* C4N4Te in P212121: r2SCAN+rVV10 ΔE_hull 544 meV atom⁻¹, E_coh 5.31 eV/atom, mass per unit volume 2.71 g/cm3, formation energy with SOC 0.526 eV/atom
* trigonal LaTlBr in P-3m1: r2SCAN+rVV10 ΔE_hull 64 meV atom⁻¹, E_coh 3.98 eV/atom, mass per unit volume 7.09 g/cm3, formation energy with SOC -1.326 eV/atom